Computed values

According to PBE, ZnTeO4 (No. 62) (remark: doubtful) has a mean distance from the Te site to its 4 nearest neighbours of 1.859 Å. According to PBEsol, MgZn4CdTe6 (C2) has a mean distance from the Te site to its 4 nearest neighbours of 2.688 Å. According to r²SCAN, Pb2TeO5 (C2/m) has a mean distance from the Te site to its 4 nearest neighbours of 1.828 Å.